Compound & Space group & System & Method & Result \\
\hline
MgRhN & P4/mmm & - & PBEsol+DMFT & maximum PM-phase persistent d-shell moment 0.144 μ_B; max. instantaneous d moment 1.255 μ_B; effective mass enhancement 1.167 \\
NbPt & P4/nmm, tetragonal & on the lattice of WPt & PBEsol+DMFT & maximum PM-phase persistent d-shell moment 0.105 μ_B; max. instantaneous d moment 1.718 μ_B; effective mass enhancement 1.059 \\
VFe2Ni & P4/mmm & at 2.5 GPa & PBEsol+DMFT & maximum PM-phase persistent d-shell moment 0.876 μ_B; max. instantaneous d moment 1.985 μ_B; effective mass enhancement 2.114 \\
Rh$_2$Fe$_3$ & I4/mmm, tetragonal & - & PBEsol+DMFT & maximum PM-phase persistent d-shell moment 2.745 μ_B; max. instantaneous d moment 2.925 μ_B \\